Task: estimate the r2SCAN+rVV10 result for Ba3MnO4 (Pmn21).
Answer: net magnetic moment 0.00 μB/atom

Task: estimate the r2SCAN result for Y2C6Te3 (P-3m1).
Answer: net magnetic moment 0.00 μB/atom

Task: estimate the r2SCAN result for beta-NaAlO2.
Answer: shear modulus 46.6 GPa and Young's modulus 119 GPa

Q: What does PBE give for Sr2RuSi3 (Fmmm)?
A: The net magnetic moment is 0.00 μB/atom.

Q: What does HSE06 give for CaYCuS3 (Cmcm)?
A: The formation energy is -1.84 eV/atom.

Task: estimate the r2SCAN result for NaZnMnI5 (R3).
Answer: formation energy -0.83 eV/atom

Task: estimate the PBE result for RbWF7 (R3m).
Answer: net magnetic moment 0.00 μB/atom

Task: estimate the PBEsol result for NdSbTe (P4/nmm).
Answer: logarithmic mean energy of the phonons that couple 11.1 meV and product of λ and the phonons' mean square energy 40 meV²

Task: estimate the r2SCAN result for Sc3Ni2Si (Cmcm).
Answer: density 4.56 g/cm³, energy above competing phases 57 meV/atom, cohesive energy 4.93 eV/atom and states at Fermi level 0.69 per eV per atom

Q: What does r2SCAN give for Eu2GaGe3 (P-3m1)?
A: The formation energy is -0.66 eV/atom.

Q: What does r2SCAN give for CmTa4C5 (R-3m)?
A: The largest atomic moment is 6.33 μB, the magnetisation is 0.65 T, the size of the spin polarisation at Fermi level is 7 % and the lead of parallel spins over the best other order is 16 meV per magnetic atom.

Task: estimate the r2SCAN result for Ag5VS4Br2 (Amm2).
Answer: density 5.37 g/cm³, energy above competing phases -2 meV/atom and cohesive energy 3.26 eV/atom

Task: estimate the r2SCAN+rVV10 result for ordered Ca3Sb1.5As0.5 (R-3c).
Answer: density 3.66 g/cm³, energy above competing phases 57 meV/atom and cohesive energy 3.68 eV/atom

Task: estimate the r2SCAN+rVV10 result for NaEu2InSe4 (Cmmm).
Answer: formation energy -1.64 eV/atom

Task: estimate the r2SCAN result for Os2Si3 (P-3m1).
Answer: formation energy -0.17 eV/atom
Measurements on Os2Si3 (Pbcn) find a formation enthalpy of -49.5 kcal/mol (298 K).

Task: estimate the r2SCAN+rVV10 result for K2Mn3O4 (Ibam).
Answer: largest atomic moment 3.71 μB, magnetisation 0.00 T and lead of parallel spins over the best other order -336 meV per magnetic atom